Computed values

Within r²SCAN, O/W(100) (bcc) with one O adatom per cell (lateral cell area of 161 Å²) (remark: not checked against measurements; the bare face reconstructs in this cell) is found to have a k∥-conserving fraction of electron reflection of 0.74 and a probability of electron reflection into another band of 0.32.
Within r²SCAN, single Al atom adsorbed on the fcc Ir(111) surface in each periodic cell (lateral cell area of 102 Å²) (remark: not checked against measurements) is found to have a k∥-conserving fraction of electron reflection of 0.67 and a probability of electron reflection into another band of 0.44.
L12 Al3Zr(111) with one adsorbed N atom per cell (116 Å² surface cell) was studied in r²SCAN (remark: not checked against measurements; a wider cell would probably scatter more), where its k∥-conserving fraction of electron reflection equals 0.68 and its probability of electron reflection into another band equals 0.23.
Within r²SCAN, a slab of IrAl(110) (CsCl prototype) topped by a thin Ta layer that was melted and then quenched (layer loading 26 atoms per square nanometre, mean of 2 model structures, 101 Å² cell in plane) (remark: not checked against measurements; a learned potential made the layer; so thin a layer can crystallize, which makes the result depend on the cell; a wider cell would probably scatter more) is found to have a k∥-conserving fraction of electron reflection of 0.81 and a probability of electron reflection into another band of 0.09.
Within r²SCAN, fcc Rh(100) roughened by a two-layer-high mound of about one monolayer of its own atoms (lateral cell area of 116 Å²) (remark: not checked against measurements) is found to have a k∥-conserving fraction of electron reflection of 0.18 and a probability of electron reflection into another band of 0.48.
Within r²SCAN, hcp Ru(10-10) with 4.3 × 10¹⁴ O atoms/cm², randomly deposited and annealed (mean of 2 samples, cut with its top layer 0.78 Å above the next, 92 Å² surface cell) (remark: not checked against measurements) is found to have a k∥-conserving fraction of electron reflection of 0.41 and a probability of electron reflection into another band of 0.61.
Within r²SCAN, atomic oxygen adsorbed on the Mo–Si termination of A15-structured Mo3Si(100) at one atom per cell (lateral cell area of 95 Å²) (remark: not checked against measurements) is found to have a k∥-conserving fraction of electron reflection of 0.80 and a probability of electron reflection into another band of 0.41.
Within r²SCAN, Si-terminated fluorite CoSi2(111) under a thin melt-quenched Al2O3 layer (layer of 51 atoms per nm², mean of 2 samples, cut with its top layer 0.77 Å above the next (Co) layer, 147 Å² surface cell) (remark: not checked against measurements; a learned potential made the layer) is found to have a k∥-conserving fraction of electron reflection of 0.33 and a probability of electron reflection into another band of 0.57.
Within r²SCAN, CsCl-type RhAl(110) with one S adatom per surface cell (lateral cell area of 100 Å²) (remark: not checked against measurements; a wider cell would probably scatter more) is found to have a k∥-conserving fraction of electron reflection of 0.79 and a probability of electron reflection into another band of 0.14.
fcc Cu(111) under a thin melt-quenched SiOCH layer (layer of 62 atoms per nm², mean of 2 samples, 89 Å² surface cell) was studied in r²SCAN (remark: not checked against measurements; a learned potential made the layer), where its k∥-conserving fraction of electron reflection equals 0.11 and its probability of electron reflection into another band equals 0.00.
Within r²SCAN, uncoated, contaminant-free fcc Cu(100) with an atomically flat surface (lateral cell area of 102 Å²) (remark: not checked against measurements) is found to have a k∥-conserving fraction of electron reflection of 1 and a probability of electron reflection into another band of 0.00.
fcc Al(111) roughened by a two-layer-high mound of about one monolayer of its own atoms (111 Å² surface cell) was studied in r²SCAN (remark: not checked against measurements), where its k∥-conserving fraction of electron reflection equals 0.24 and its probability of electron reflection into another band equals 0.11.